Calculated properties

Crystal; System; Method; Remark; Result
clean Si(111)-2×2 with adatoms; band of the antisymmetric Si-H stretch of SiH3 bonded to Si (one mode per cell) at the reacting site after the step Si2H6(g) → Si2H5* + H* (at an adatom and the nearest rest atom (bare Si and bare Si)), 1.5 nm² cell; DFT (PBEsol); the product may have lower forms; harmonic wavenumber 2147 cm-1
OH-terminated α-cristobalite SiO2(101) with 4.9 single Si-OH groups per nm²; band of the umbrella of CH3 bonded to N (4 modes per cell) at the reacting site after the step O-H* + SiMe2(NMe2)2 → O-SiMe(NMe2)2* + CH4, in-plane cell area of 1.6 nm²; r2SCAN+rVV10; "such values missed their lab check in r2SCAN+rVV10; the product may have lower forms"; "harmonic wavenumber (intensity-weighted mean) 1454 cm-1; harmonic wavenumber with D in place of H 1087 cm-1"